Computed values

HfTiSe4 (space group Cmmm), at 6 GPa; MACE-MPA-0 (machine-learned potential); H − H(R-3m) -22.70 meV/atom